{"compound": "wurtzite CdSe", "space_group": "P63mc", "system": "interstitial Si", "method": "G0W0@r2SCAN + r2SCAN+rVV10 relaxation energies", "remark": "a lower state may be missing; spin-orbit coupling matters here, and is left out; not converged with the cell's size; not checked against measurements", "ε(+2/0) − Ev [eV]": 1.58}
{"compound": "clean m-HfO2(-111)", "system": "etch step *Hf + *OH + HBr(g) → *Hf-Br + H2O(g) (HBr turning OH into H2O; once the site has reacted with 1 HBr), surface area of 1.31 nm² per cell", "method": "RPBE//r2SCAN+rVV10", "remark": "not checked against measurements", "Ea from the adsorbed state [eV]": 0.10, "energy of the TS referenced to the separated reactants [eV]": 0.20, "activation energy of the reverse reaction, measured from the adsorbed products [eV]": 0.36}